First-principles data

When SrTiNiAs2 [I-4m2] is calculated with DFT-HSE06 (remark: doubtful: it includes the strain energy of another functional's geometry), the formation energy is -1.0 eV/atom.

We ran SCAN on Ta2Ni4AlGe5 [I4/mmm, no. 139] (remark: doubtful: it includes the strain energy of another functional's geometry) and found that its formation energy is -0.1 eV/atom.

When SrScCuTe3 [P21/m] is calculated with r²SCAN+rVV10, the formation energy is -1.3 eV/atom.

When Ag2Zn2InGaS6 [P1] is calculated with vdW-DF2, the formation energy is -0.7 eV/atom.